DFT results

Calculations on an O atom (bonded to 3 In and 1 Ga; 2.83 Å from the defect) at interstitial H (charge +1; as a hydroxyl; nearest metals Zn at 2.5 Å, Zn at 2.5 Å, In at 2.8 Å, In at 2.8 Å and Ga at 2.9 Å) in a-InGaZnO4 at a low density of 5.24 g/cm³ with LAK on r²SCAN geometries (remark: such values missed their lab check; a learned potential made the glass; includes a lasting rearrangement of the glass) yield a quadrupole coupling C_Q of ¹⁷O of -1.41 MHz.